Computed values

| formula | method | reactant Sc-F distance to the leaving group [Å] | Wiberg-Mayer bond order to the leaving group (total) | relaxed force constant of the bond that breaks [N/m] | Bader charge of the leaving ligand in the reactant [e] | electronic dissociation energy to frozen fragments [kJ mol⁻¹] |
|---|---|---|---|---|---|---|
| gas-phase reaction ScFCl2 → ScCl2 + F | PBE0-D3(BJ) | 1.814 | 0.85 | 385 | -0.70 | 642 |
| gas-phase reaction ScCp2F → ScCp2 + F | PBE0-D3(BJ) | 1.870 | 0.75 | 296 | -0.76 | 634 |